Calculated properties

Compound & Symmetry & Functional & Remark & Mixing energy relative to SiS and SiSe in the C2/m structure [meV atom⁻¹] \\
\hline
Si$_4$SeS$_3$ & C2 & DFT (LDA) & doubtful: it relaxed to a cell whose proportions differ from the given one's by over 8% & 1.492 \\
Si$_2$SeS & C2 & vdW-DF2 & - & 1.053 \\